Calculated properties

Formula	Symmetry	System	Theory	Remark	Result
SnS-type SnTe monolayer	-	at +4% biaxial strain, uniform polarization reversal at fixed lattice, s is the path length over all atoms	r2SCAN+rVV10	not checked against measurements	polar displacement of the metals along the armchair axis at s = 0.11 Å 0.35 Å; polar displacement of the metals along the armchair axis at s = 0.24 Å 0.27 Å; polar displacement of the metals along the armchair axis at s = 0.39 Å 0.16 Å; polar displacement of the metals along the armchair axis at s = 0.47 Å 0.09 Å; polar displacement of the metals along the armchair axis at s = 0.58 Å 0.00 Å
HfZrO4	Pc	vacancy of O next to interstitial H, polar orthorhombic phase, Hf and Zr in alternate (001) planes, charge -2, at a 3-fold site of O, C1 symmetry	RPBE at r2SCAN's lattice	-	bond length H-Zr (the shortest at the defect) 1.982 Å
monoclinic (P21/c) ZrO2 with Zn on 3.12% of the cation sites and W on 3.12% of the cation sites	-	stress-free, one quasi-random Zr30ZnWO64 cell	DFT (r2SCAN)	not checked against measurements	mean optical permittivity 4.91
α-quartz SiO2	P3221	Se on O's site, net spin 1 μB at charge +1 and 0 μB at charge 0	DFT (r2SCAN)	-	mass-weighted displacement ΔQ between the charge states (+1/0) 1.77 amu^½ Å; largest displacement of an atom between the charge states (+1/0) 0.13 Å
wurtzite BeO	P63mc	Cr on Be's site, charge -1, 5 unpaired electrons, no free-carrier scattering, 1e20 defects/cm³, averaged over directions	HSE06 (partly with r2SCAN force constants) + T-matrix and Boltzmann transport	the same calculation in r2SCAN missed its lab check on dopants that give free carriers; the defect's scattering is probably a little low; leaves out scattering by the defect's spin or reorientation	reduction of the lattice thermal conductivity at 300 K 59 %; added thermal resistivity at 300 K 3.7 m K/kW
gas-phase dissociation GaMe(Me-amd) → Ga(Me-amd) + CH3	-	Me-amd: N,N'-dimethylacetamidinato	B2GP-PLYP-D3(BJ)//ωB97X-D3(BJ)	not checked against measurements	bond dissociation energy at 0 K 1.26 eV
Ir(111) slab, initially bare, with I surface coverage of 5.2 atoms per square nanometre	-	0.76 nm² slab cell	RPBE//r2SCAN+rVV10	r2SCAN+rVV10 missed its lab check on level shifts	work function 3.81 eV; change in work function from the unmodified surface -1.55 eV
a-HfO2 (6.7 OH/nm²)	-	reaction Hf(NMe2)4 → HfC8H24N4(H)* (in which the surface's O-H bond parts, with what it took from the surface in brackets; Hf(NMe2)4 = tetrakis(dimethylamido)hafnium) at a full inhibitor layer of trimethoxy(propyl)silane (bound by Si(nPr)(OMe)3 + H* → SiC5H13O2* + CH4O; 2.5 per nm²), in-plane cell area 1.19 nm²	ωB97M-V//r2SCAN+rVV10	not checked against measurements; one patch of a glass that a learned potential made	reaction energy (from the separated reactants to the adsorbed products) -0.33 eV
InGaZnO4 (amorphous, low density, 4.75 g/cm³)	-	Ga atom (bonded to 4 O; 2.44 Å from the defect) at interstitial H (charge +1; as a hydroxyl; nearest metals Ga at 2.4 Å, In at 2.7 Å, Zn at 2.9 Å, In at 2.9 Å and Zn at 3.2 Å)	DFT (r2SCAN)	such values missed their lab check; a learned potential made the glass	quadrupole coupling C_Q of ⁷¹Ga 26.0 MHz; field-gradient asymmetry η 0.25
otherwise clean GaN(10-10)	-	reaction In(CH3)3(g) + NH2* → NH(In(CH3)2)* + CH4(g) (exchange with a surface group; the two bonds swap partners) at a surface Ga atom, a neighbouring N bears H, 1.32 nm² cell	HSE06-D3(BJ)//r2SCAN+rVV10	not checked against measurements; other bonds change too	reaction energy (from the separated reactants to the separated products) -2.41 eV; reaction energy (from the separated reactants to the adsorbed products, before desorption) -2.53 eV; desorption energy of the gaseous product 0.11 eV
CHCHCHC adsorbed on Ru(0001) already carrying 9.8 O adatoms per square nanometre	-	slab cell with a surface area of 1.02 nm²	optB88-vdW//rev-vdW-DF2	the same calculation in rev-vdW-DF2 missed its lab check on clean surfaces	formation energy (against CH4(g) and H2(g)) 4.73 eV; change in adsorption energy from the clean surface (positive if weaker) 1.52 eV
Si(100)-(2×1), with one OH and one H on each dimer, and every OH on the same side of the row	-	band of the rock of CH3 bonded to N (mixed with the rock of CH3 bonded to C; the lower in wavenumber of 2 such; 4 modes per cell) at the reacting site after the step O-H* + Hf(NEtMe)4 → O-Hf(NEtMe)3* + HNEtMe, 1.2 nm² cell	r2SCAN+rVV10	the product may have lower forms	share of the named motion in the band 60 %